| Crystal | Symmetry | System | Theory | Remark | Result |
|---|---|---|---|---|---|
| surface reaction NH₂(a) → NH(a) + H(a) on Ru(101̄5) at a pre-existing NH coverage of 8.9 nm⁻² | - | 1.35 nm² of surface per periodic cell | harmonic transition-state theory on r²SCAN+rVV10//rev-vdW-DF2 | the same calculation in rev-vdW-DF2 missed its lab check on clean surfaces' barriers; the layer rearranges into a higher form than its reference, and a lower one may exist | log10 of the backward rate constant in s⁻¹ (300 °C, per site at unit coverages) 4.3 |
| monoclinic hafnia | - | In replacing Hf paired with Ta replacing Hf, ground-state configuration in each charge state | HSEsol | not checked against measurements | transition level above valence band (0/-1) 4.85 eV; pressure coefficient of the transition level's height above the valence band (0/-1) 28 meV/GPa; pressure coefficient of the transition level's depth below the conduction band (0/-1) -17 meV/GPa |
| ZrSSe/SnS₂ heterobilayer (top/bottom) in AbC/BaC stacking, upper layer Se-Zr-S bottom to top | - | registry given bottom first, anions in caps, strained to a shared lattice constant a | r²SCAN+rVV10 | not checked against measurements | valence band maximum relative to the vacuum above (at Γ) -6.143 eV; share of the valence band maximum on layer 1 from the bottom 0.00 %; share of the valence band maximum on layer 2 from the bottom 100 %; conduction band minimum relative to the vacuum above (at M) -5.246 eV; share of the conduction band minimum on layer 1 from the bottom 94 %; share of the conduction band minimum on layer 2 from the bottom 6 % |
| a-In-Zn-O (cation ratio In:Zn = 5:1) | - | In atom (with a share of the trapped electrons; neighbours O at 2.09, 2.22, 2.25, 2.37 and 2.40 Å; nearest metal In at 2.89 Å; 3.95 Å from the defect) at interstitial H (charge -1; as a hydroxyl; nearest metals In at 2.5 Å, In at 2.5 Å, In at 2.6 Å, In at 2.9 Å and In at 2.9 Å) | DFT (r2SCAN) | not checked against measurements; a learned potential made the glass; the structure isn't a minimum in HSE06; it may ionize in a larger cell; metals trap two of the electrons, and in HSE06 such forms are almost never as stable as charge +1; includes a lasting rearrangement of the glass; without the cell's charged background, about 0.2 eV higher per unit of positive charge; with the core hole its sign may differ | initial-state In 1s binding-energy shift (relative to its element's mean in the defect-free film) 0.43 eV; initial-state In 1s binding-energy shift (relative to the same atom without the defect) 0.28 eV |
| Ti₂AlN | No. 194 | Pd hopping between interstitial positions | PBEsol on r²SCAN geometries | not checked against measurements | migration barrier (within the (001) plane) 0.38 eV; upper bound on the migration barrier (in all three dimensions) 9.25 eV; solution energy at the highest saddle (against bulk Pd) 1.15 eV |
| Si–Si oxidation reaction between the HO₂⁻ anion and the Si(SiH₃)(OH)₂–SiH₃ molecular cluster model of silicon in water | - | with 6 extra water molecules treated explicitly, 1 mol L⁻¹ etchant, oxidation via a multistep mechanism | B3LYP-D4/C-PCM | this method missed its lab check | Gibbs energy rise at 25 °C (between the two points that set ωB97M-V's barrier) 46.1 kJ/mol |
| Si (silicon) | - | substitutional S dopant paired with a substitutional S dopant, charge +1, spin 1/2, about D3d symmetry, nucleus: Si with 1 S at 2.30 Å and 3 Si at 2.33 to 2.36 Å, with the most spin, mean of 6 alike | r²SCAN on HSE06 geometries | probably depends on the cell's size; sensitive to the k-mesh | net spin on the atom (in its Voronoi cell) 0.052 electrons |
| a-Ga-Zn-O (cation ratio Ga:Zn = 5:1) | - | Ga atom (bonded to 4 O; 3.61 Å from the defect) at an O vacancy (charge +2; the missing O was bonded to 2 Ga and 1 Zn; nearest metals Ga at 1.6 Å, Ga at 2.4 Å, Zn at 2.8 Å, Ga at 3.4 Å and Ga at 3.6 Å) | DFT (r2SCAN) | such values missed their lab check; a learned potential made the glass | quadrupole coupling C_Q of ⁷¹Ga -11.1 MHz; field-gradient asymmetry η 0.45 |
| α-cristobalite SiO₂(101) with a surface NH₂ density of 4.9 nm⁻² | - | band of the Hf-N stretch of N bonded to two C and Hf (mixed with the rock of CH3 bonded to C; rock of CH3 bonded to N; the higher in wavenumber of 2 such; 2 modes per cell) at the reacting site after the step N-H* + Hf(NEtMe)4 → N-Hf(NEtMe)3* + HNEtMe, cell covering 1.6 square nanometres | r²SCAN+rVV10 | such values missed their lab check in r2SCAN+rVV10; one of several forms of this termination; the product may have lower forms | harmonic wavenumber of the band's lowest mode 564 cm-1; harmonic wavenumber of the band's highest mode 571 cm-1; harmonic wavenumber (as seen by a field normal to the surface) 571 cm-1; harmonic wavenumber (as seen by a field parallel to the surface) 566 cm-1 |
| IrAl | Pm-3m | free-standing 5.08 nm thick (110) film, 24 atomic layers | PBEsol on rescaled r²SCAN geometries | - | density of states at the Fermi level 0.209 states/(eV atom) |
| fully NH-covered TiN(111), with NH on the N sites that continue the bulk lattice | - | surface N atom (bonded to H and 3 Ti, and to Al of the adsorbate; donating an H bond to N; 0.2 Å above the adsorbate-free surface's top heavy atom) beside intact adsorbed AlMe2(OiPr), surface coverage 1.08 nm⁻² | r²SCAN on r²SCAN+rVV10 geometries | an idealized termination | Bader charge of N (ground state) -1.73 e; Bader charge of N (with the core hole, counting its charge) -1.49 e |
| O interstitial near the amorphous HfO₂/amorphous InGaZnO₄ interface | - | depth 0.7 Å in amorphous InGaZnO₄ measured from interface 1, bonds to 1 In and 1 O in the +1 charge state and to 1 Ga, 1 In and 1 Zn in the -2 state | hybrid DFT (HSE06) | one site in one model; this method missed its lab check | isotropic O-17 hyperfine coupling of the atom with the most spin (charge state +1) -45.2 MHz |
| O vacancy with Mg in place of Hf beside it near the interface of amorphous HfO2 on amorphous SiO2 | - | a-HfO₂ side of interface 1, d = 1.2 Å | hybrid DFT (HSE06) | one site in one model | net spin moment (charge state -1) 1 μB; largest Hirshfeld spin of one atom, on Hf (charge state -1) 0.34 μB |
| α-aluminum oxide | No. 167 | C replacing Al paired with C replacing O, charge 0, spin 1/2, about C1 symmetry, nucleus: C with 1 C at 1.34 Å and 3 Al at 2.06 to 2.23 Å, part of the defect and with the most spin | r²SCAN on HSE06 geometries | in a test radical the isotropic part was over 25% off the all-electron value | isotropic ¹³C hyperfine coupling a 98.7 MHz; axial ¹³C hyperfine coupling b (A∥ = a + 2b) 68.7 MHz |
| Ge(100)-(2×1) slab with one OH at the same end of every dimer in a row and one H at the opposite end | - | surface O atom (bonded to Ge, and to In of the adsorbate; level with the adsorbate-free surface's top heavy atom) beside the adsorbed product of the step O-H* + InMe3 → O-InMe2* + CH4, surface coverage 0.78 nm⁻² | r²SCAN ΔSCF on r²SCAN+rVV10 geometries | its lab check passed, but had no case like this; the product may have lower forms | core-level O 1s binding energy (from the vacuum level of the adsorbate-free surface, calibrated to one measured line) 533.91 eV |
| bare Mo(110) surface | - | band of the rock of CH3 bonded to three Mo (mixed with the symmetric Mo-C stretch of CH3 bonded to three Mo; the lower in wavenumber of 2 such; one mode per cell) at the reacting site before the step Me* → CH2* + H* (earlier: Me is adsorbed alone), cell covering 1.1 square nanometres | DFT-PBEsol | such values missed their lab check in r2SCAN+rVV10 | harmonic wavenumber 460 cm-1 |
| amorphous InGaZnO_x (In/Ga/Zn molar ratio 1/1/2) | - | Zn atom (bonded to 4 O; 3.56 Å from the defect) at an O vacancy holding two H (charge +2; as one H on metal and a hydroxyl; the missing O was bonded to 1 In, 1 Ga and 2 Zn; nearest metals Zn at 2.0 Å, Zn at 2.0 Å, In at 2.2 Å, Ga at 2.4 Å and Zn at 3.4 Å) | LAK on r²SCAN geometries | such values missed their lab check; a learned potential made the glass | quadrupole coupling C_Q of ⁶⁷Zn 14.7 MHz |
| wurtzite GaN with 16.7% Mg and 16.7% Si on the cation sublattice | - | (0001) thin film, in-plane biaxial strain 0%, one Ga₃₂Mg₈Si₈N₄₈ quasirandom supercell, homogeneous ferroelectric switching along the path through the planar h-BN-like configuration | HSE06 on r²SCAN+rVV10 geometries | not checked against measurements | switching barrier 530.8 meV per formula unit |
| near-interface Ga vacancy, SiO₂ on the polar faces of GaN | - | 5.9 Å deep in GaN from interface 1, the Ga-polar (0001) face of GaN in contact with SiO₂, 4-fold N coordinated | TASK | one site in one model; shallow levels aren't counted; the defect moves or rebonds away from this site | stable charge with the Fermi level at the VBM of GaN 3 e; stable charge with the Fermi level at the CBM of GaN -3 e |
| the sublimation 2 BiF5(s) → Bi2F10(g) | - | chain structure, space group I4/m, 1 formula unit per primitive cell | rev-vdW-DF2 | this method missed its lab check on differences between like compounds; probably too high, as the crystal has no thermal expansion or disorder; the crystal's bond lengths may be wrong, to judge by measurements | sublimation entropy at 298 K and 1 bar 200 J/(mol K) |
| CH₃OH on MeCp-covered Rh(111) (MeCp coverage 1.9 nm⁻²) | - | 1.57 nm² of surface per periodic cell | r²SCAN+rVV10//rev-vdW-DF2 | the same calculation in rev-vdW-DF2 missed its lab check on clean surfaces; the slab's lower magnetic state isn't used | adsorption energy (negative if bound) -0.59 eV |
| a-In-Zn-O (cation ratio In:Zn = 1:2) | - | In atom (neighbours O at 2.10, 2.16, 2.19, 2.20 and 2.23 Å; nearest metal Zn at 2.95 Å; 2.63 Å from the defect) at an O vacancy with one H 3.9 Å away (charge 0; as H on metal; the missing O was bonded to 1 In and 3 Zn; the metals nearest to the vacant site are In at 1.9 Å, Zn at 1.9 Å, In at 2.4 Å, In at 2.6 Å and Zn at 3.2 Å) | LAK on r²SCAN geometries | not checked against measurements; a learned potential made the glass; it may ionize in a larger cell; the isotropic part lacks core polarization; this form is never the stable one in HSE06 | isotropic ¹¹⁵In hyperfine coupling 17.6 MHz; principal ¹¹⁵In hyperfine value (smallest in size) 14.5 MHz; principal ¹¹⁵In hyperfine value (middle in size) 15.3 MHz; principal ¹¹⁵In hyperfine value (largest in size) 22.8 MHz |
| Si–N bond-breaking reaction between H₂PO₄⁻ and a cluster mimicking silicon nitride (Si(NH₂)₂(OH)-N(SiH₃)₂) under aqueous conditions | - | extra explicit waters: 3, etchant: 1 M, mechanism: associative | r²SCAN-D4/SMD//B3LYP-D4 | this method missed its lab check; the change with temperature is unreliable; ωB97M-V's Si-N barriers are far below those from measured etch rates | log10 of the Eyring rate per bond in s⁻¹ (80 °C, 1 mol/L of etchant) 7.2; log10 of the Eyring rate per bond in s⁻¹ (160 °C, 1 mol/L of etchant) 6.4 |
| an O vacancy with 2 N in place of 2 O beside it near the interface of orthorhombic Hf0.5Zr0.5O2(100) on amorphous Al2O3 | - | 0.0 Å into the amorphous Al2O3 from interface 1 | hybrid DFT (HSE06) | one site in one model; involves a charge at which two N have bonded as N2 or its anion; includes a wider rearrangement of the stack; this method missed its lab check | transition level above valence band of orthorhombic Hf0.5Zr0.5O2 (+4/+2) 2.34 eV |